DFT results

formula; space group; lab value; theory; calculated band gap [eV]
Ac2Ge2Te; R-3m; -; hybrid DFT (HSE06); 0.00
USb; Pm-3m; USb (NaCl type, Fm-3m): band gap 0 eV (metallic, no gap); DFT (r2SCAN); 0.00